Compound  Space group  Theory  Result  measured
GaK2F5  #12  DFT-r2SCAN  electron effective mass for density of states calculations 0.60 m_e; effective density of states for electrons at T = 300 K 1.2e+19 cm⁻³; energy of the next conduction band above the lowest one 2.82 eV; effective mass of a hole (m*h) 8.4 m_e; density-of-states mass md* for holes 12 m_e; 300 K effective density of valence-band states NV 1e+21 cm⁻³  -
C34H32CoN6O6  #2  r²SCAN+rVV10  electron effective mass for density of states calculations 5.3 m_e; effective density of states for electrons at T = 300 K 3e+20 cm⁻³; splitting between the lowest CB and the next like-spin CB 1.13 eV; ΔE from CBM to opposite-spin CBM 0.00 eV; density-of-states mass md* for holes 10 m_e; 300 K effective density of valence-band states NV 7.9e+20 cm⁻³  -
Ag2GeS3  #14  DFT-r2SCAN  electron effective mass for density of states calculations 0.21 m_e; effective density of states for electrons at T = 300 K 2.5e+18 cm⁻³; energy of the next conduction band above the lowest one 0.92 eV; effective mass of a hole (m*h) 2.1 m_e; density-of-states mass md* for holes 3.9 m_e; 300 K effective density of valence-band states NV 1.9e+20 cm⁻³  -
BiNiLa  #216  DFT-r2SCAN  electron effective mass for density of states calculations 3.1 m_e; effective density of states for electrons at T = 300 K 1.3e+20 cm⁻³; energy of the next conduction band above the lowest one 1.66 eV; effective mass of a hole (m*h) 0.36 m_e; density-of-states mass md* for holes 0.93 m_e; 300 K effective density of valence-band states NV 2.3e+19 cm⁻³  -
AlGaHgS4  #82  DFT-r2SCAN  electron effective mass for density of states calculations 0.24 m_e; effective density of states for electrons at T = 300 K 3e+18 cm⁻³; energy of the next conduction band above the lowest one 1.86 eV; effective mass of a hole (m*h) 1.8 m_e; density-of-states mass md* for holes 6.0 m_e; 300 K effective density of valence-band states NV 3.7e+20 cm⁻³  -
AgScC2O6  #15  DFT-r2SCAN  electron effective mass for density of states calculations 2.5 m_e; effective density of states for electrons at T = 300 K 9.7e+19 cm⁻³; energy of the next conduction band above the lowest one 0.00 eV; effective mass of a hole (m*h) 13 m_e; density-of-states mass md* for holes 17 m_e; 300 K effective density of valence-band states NV 1.7e+21 cm⁻³  -
V3K6Cl14  #143  r²SCAN+U+rVV10  electron effective mass for density of states calculations 2.1 m_e; effective density of states for electrons at T = 300 K 7.4e+19 cm⁻³; splitting between the lowest CB and the next like-spin CB 0.13 eV; ΔE from CBM to opposite-spin CBM 0.90 eV; density-of-states mass md* for holes 10 m_e; 300 K effective density of valence-band states NV 8.2e+20 cm⁻³  -
silver selenide  #129  r²SCAN+rVV10  electron effective mass for density of states calculations 0.27 m_e; effective density of states for electrons at T = 300 K 3.4e+18 cm⁻³; energy of the next conduction band above the lowest one 0.70 eV; effective mass of a hole (m*h) 0.41 m_e; density-of-states mass md* for holes 0.72 m_e; 300 K effective density of valence-band states NV 1.5e+19 cm⁻³  Ag2Se (P212121): hole mass 0.54 m_e
dichromium pentoxide  #19  r²SCAN+U  electron effective mass for density of states calculations 4.6 m_e; effective density of states for electrons at T = 300 K 2.4e+20 cm⁻³; splitting between the lowest CB and the next like-spin CB 0.00 eV; ΔE from CBM to opposite-spin CBM 1.10 eV; effective mass of a hole (m*h) 4.8 m_e; density-of-states mass md* for holes 3.9 m_e  -
HgK4P2  #166  r²SCAN+rVV10  electron effective mass for density of states calculations 0.32 m_e; effective density of states for electrons at T = 300 K 4.5e+18 cm⁻³; energy of the next conduction band above the lowest one 1.63 eV; effective mass of a hole (m*h) 4.0 m_e; density-of-states mass md* for holes 9.9 m_e; 300 K effective density of valence-band states NV 7.9e+20 cm⁻³  -
PuRh2Na3S6  #12  DFT-r2SCAN  electron effective mass for density of states calculations 2.1 m_e; effective density of states for electrons at T = 300 K 7.4e+19 cm⁻³; splitting between the lowest CB and the next like-spin CB 0.15 eV; effective mass of a hole (m*h) 4.2 m_e; density-of-states mass md* for holes 5.6 m_e; 300 K effective density of valence-band states NV 3.3e+20 cm⁻³  -
Eu2NiMnO6  P21/c  r²SCAN+U  electron effective mass for density of states calculations 5.9 m_e; effective density of states for electrons at T = 300 K 3.6e+20 cm⁻³; splitting between the lowest CB and the next like-spin CB 0.00 eV; ΔE from CBM to opposite-spin CBM 2.60 eV; effective mass of a hole (m*h) 1.7 m_e; density-of-states mass md* for holes 1.1 m_e  -
Cs6Cl5F  #12  r²SCAN+rVV10  electron effective mass for density of states calculations 0.42 m_e; effective density of states for electrons at T = 300 K 6.7e+18 cm⁻³; energy of the next conduction band above the lowest one 1.03 eV; effective mass of a hole (m*h) 5.1 m_e; density-of-states mass md* for holes 15 m_e; 300 K effective density of valence-band states NV 1.5e+21 cm⁻³  -
Sr2NaSbBr8  #10  r²SCAN+rVV10  electron effective mass for density of states calculations 2.7 m_e; effective density of states for electrons at T = 300 K 1.1e+20 cm⁻³; energy of the next conduction band above the lowest one 0.24 eV; effective mass of a hole (m*h) 1.5 m_e; density-of-states mass md* for holes 1.5 m_e; 300 K effective density of valence-band states NV 4.4e+19 cm⁻³  -
Am2Be2GeO7  #113  DFT-r2SCAN  electron effective mass for density of states calculations 9.3 m_e; effective density of states for electrons at T = 300 K 7.2e+20 cm⁻³; splitting between the lowest CB and the next like-spin CB 0.00 eV; ΔE from CBM to opposite-spin CBM 2.29 eV; effective mass of a hole (m*h) 25 m_e; density-of-states mass md* for holes 18 m_e  -
ZnLiNa2Br5  #36  r²SCAN+rVV10  electron effective mass for density of states calculations 0.38 m_e; effective density of states for electrons at T = 300 K 5.9e+18 cm⁻³; energy of the next conduction band above the lowest one 0.87 eV; effective mass of a hole (m*h) 2.1 m_e; density-of-states mass md* for holes 6.3 m_e; 300 K effective density of valence-band states NV 3.9e+20 cm⁻³  -
VNb3Mn2O12  #7  r²SCAN+U  electron effective mass for density of states calculations 4.9 m_e; effective density of states for electrons at T = 300 K 2.7e+20 cm⁻³; splitting between the lowest CB and the next like-spin CB 0.15 eV; ΔE from CBM to opposite-spin CBM 0.33 eV; effective mass of a hole (m*h) 18 m_e; density-of-states mass md* for holes 9.6 m_e  -
AgKSO4  #159  DFT-r2SCAN  electron effective mass for density of states calculations 0.60 m_e; effective density of states for electrons at T = 300 K 1.2e+19 cm⁻³; energy of the next conduction band above the lowest one 0.92 eV; effective mass of a hole (m*h) 3.0 m_e; density-of-states mass md* for holes 12 m_e; 300 K effective density of valence-band states NV 1e+21 cm⁻³  -
Na2SO3  P-3  DFT-r2SCAN  electron effective mass for density of states calculations 2.3 m_e; effective density of states for electrons at T = 300 K 8.6e+19 cm⁻³; energy of the next conduction band above the lowest one 0.67 eV; effective mass of a hole (m*h) 5.3 m_e; density-of-states mass md* for holes 5.2 m_e; 300 K effective density of valence-band states NV 3e+20 cm⁻³  -
C10H12CdO8  #15  r²SCAN+rVV10  electron effective mass for density of states calculations 8.4 m_e; effective density of states for electrons at T = 300 K 6.1e+20 cm⁻³; energy of the next conduction band above the lowest one 0.00 eV; effective mass of a hole (m*h) 7.2 m_e; density-of-states mass md* for holes 13 m_e; 300 K effective density of valence-band states NV 1.2e+21 cm⁻³  -
Tl2TmNpSe4  P2/m  r²SCAN+rVV10  electron effective mass for density of states calculations 1.5 m_e; effective density of states for electrons at T = 300 K 4.5e+19 cm⁻³; splitting between the lowest CB and the next like-spin CB 0.00 eV; effective mass of a hole (m*h) 0.74 m_e; density-of-states mass md* for holes 3.5 m_e; 300 K effective density of valence-band states NV 1.7e+20 cm⁻³  -
AlLiNaF5  #15  DFT-r2SCAN  electron effective mass for density of states calculations 0.61 m_e; effective density of states for electrons at T = 300 K 1.2e+19 cm⁻³; energy of the next conduction band above the lowest one 3.09 eV; effective mass of a hole (m*h) 8.5 m_e; density-of-states mass md* for holes 8.5 m_e; 300 K effective density of valence-band states NV 6.2e+20 cm⁻³  -
C20H22B2N2O14  #2  r²SCAN+rVV10  electron effective mass for density of states calculations 6.0 m_e; effective density of states for electrons at T = 300 K 3.7e+20 cm⁻³; energy of the next conduction band above the lowest one 0.54 eV; effective mass of a hole (m*h) 3.4 m_e; density-of-states mass md* for holes 5.4 m_e; 300 K effective density of valence-band states NV 3.2e+20 cm⁻³  -
C15H14F2N2O  P21212  r²SCAN+rVV10  electron effective mass for density of states calculations 2.8 m_e; effective density of states for electrons at T = 300 K 1.2e+20 cm⁻³; energy of the next conduction band above the lowest one 0.00 eV; effective mass of a hole (m*h) 8.4 m_e; density-of-states mass md* for holes 7.3 m_e; 300 K effective density of valence-band states NV 5e+20 cm⁻³  -
Fr3KSe2  P-4m2  r²SCAN+rVV10  electron effective mass for density of states calculations 0.29 m_e; effective density of states for electrons at T = 300 K 4e+18 cm⁻³; energy of the next conduction band above the lowest one 1.08 eV; effective mass of a hole (m*h) 2.1 m_e; density-of-states mass md* for holes 2.0 m_e; 300 K effective density of valence-band states NV 6.8e+19 cm⁻³  -
TlCrCl3  Pnma  r²SCAN+U+rVV10  electron effective mass for density of states calculations 1.5 m_e; effective density of states for electrons at T = 300 K 4.6e+19 cm⁻³; splitting between the lowest CB and the next like-spin CB 0.11 eV; effective mass of a hole (m*h) 4.8 m_e; density-of-states mass md* for holes 9.0 m_e; 300 K effective density of valence-band states NV 6.7e+20 cm⁻³  -
calcium metaphosphate  #15  DFT-r2SCAN  electron effective mass for density of states calculations 0.53 m_e; effective density of states for electrons at T = 300 K 9.7e+18 cm⁻³; energy of the next conduction band above the lowest one 1.43 eV; effective mass of a hole (m*h) 3.2 m_e; density-of-states mass md* for holes 5.5 m_e; 300 K effective density of valence-band states NV 3.2e+20 cm⁻³  -
Tl4KCl5  #71  r²SCAN+rVV10  electron effective mass for density of states calculations 0.92 m_e; effective density of states for electrons at T = 300 K 2.2e+19 cm⁻³; energy of the next conduction band above the lowest one 0.20 eV; effective mass of a hole (m*h) 0.81 m_e; density-of-states mass md* for holes 1.5 m_e; 300 K effective density of valence-band states NV 4.7e+19 cm⁻³  -
VBr2Cl  #63  r²SCAN+U+rVV10  electron effective mass for density of states calculations 5.8 m_e; effective density of states for electrons at T = 300 K 3.5e+20 cm⁻³; splitting between the lowest CB and the next like-spin CB 0.00 eV; effective mass of a hole (m*h) 5.3 m_e; density-of-states mass md* for holes 8.1 m_e; 300 K effective density of valence-band states NV 5.8e+20 cm⁻³  -
Tl2NaPS4  #121  r²SCAN+rVV10  electron effective mass for density of states calculations 0.87 m_e; effective density of states for electrons at T = 300 K 2e+19 cm⁻³; energy of the next conduction band above the lowest one 1.23 eV; effective mass of a hole (m*h) 1.0 m_e; density-of-states mass md* for holes 1.7 m_e; 300 K effective density of valence-band states NV 5.5e+19 cm⁻³  -
Rb4ZrS4  P42/nmc  r²SCAN+rVV10  electron effective mass for density of states calculations 0.90 m_e; effective density of states for electrons at T = 300 K 2.2e+19 cm⁻³; energy of the next conduction band above the lowest one 0.14 eV; effective mass of a hole (m*h) 6.0 m_e; density-of-states mass md* for holes 8.9 m_e; 300 K effective density of valence-band states NV 6.6e+20 cm⁻³  -
C10H11Cl4GaN2  #36  r²SCAN+rVV10  electron effective mass for density of states calculations 13 m_e; effective density of states for electrons at T = 300 K 1.2e+21 cm⁻³; energy of the next conduction band above the lowest one 0.00 eV; effective mass of a hole (m*h) 2.7 m_e; density-of-states mass md* for holes 2.8 m_e; 300 K effective density of valence-band states NV 1.2e+20 cm⁻³  -